First-principles data

- Al2GeTe4 (I-4, No. 82): r²SCAN+rVV10 shifted to the HSE06 gap refractive index at 589 nm (across c) 3.65, refractive index at 589 nm (along c) 2.98
- LiSrPuO5 (C2/c, No. 15): r²SCAN shifted to the HSE06 gap refractive index at 589 nm (along b) 2.15, refractive index at 589 nm (at 10° from a) 2.16, refractive index at 589 nm (nearly perpendicular to the ab plane) 2.18
- Sr3Nb2VO9 (P-3m1, No. 164): r²SCAN+U shifted to the HSE06 gap refractive index at 589 nm (across c) 1.65, refractive index at 589 nm (along c) 0.87
- CsAgCaCl4 (P2_1/m, No. 11): r²SCAN+rVV10 shifted to the HSE06 gap refractive index at 589 nm (along b) 1.72, refractive index at 589 nm (at 25° from c) 1.75, refractive index at 589 nm (at 32° from a) 1.76